- Ni$_{4}$ScTi [F$\bar{4}$3m, No. 216]: r²SCAN formation energy -0.40 eV per atom
- FeSi-type AlPt, +2.4% uniaxial strain along [111]: AM05 average volume per atom 14.5 A^3/atom
- Br$_{6}$CaLi$_{2}$Pb [R3, No. 146]: AM05 mean clamped-ion dielectric constant 3.849, directionally averaged long-wavelength refractive index 1.962, refractive index difference n$_{e}$ − n$_{o}$ -0.023
- Cu$_{2}$MnPt [I4/mmm, No. 139], +1.5% uniaxial strain along [110]: GGA-PBEsol wavenumber of the lowest-lying optical phonon at the Brillouin zone centre (negative if imaginary) 155.1 cm⁻¹